{"formula": "Ga5ScLu4", "sg": "P4/mmm, #123", "xc": "DFT-r2SCAN", "DOS near E_F (about ±0.2 eV) [states/eV per atom]": 0.423}
{"formula": "In2B3N4As", "sg": "Imm2, #44", "case": "(001)-plane biaxial strain: +3%", "xc": "r2SCAN+D3(BJ)", "maximum distance from In to its first-shell neighbors [Å]": 2.225, "ε_⊥ (normal to the (001) plane) [%]": -1.726}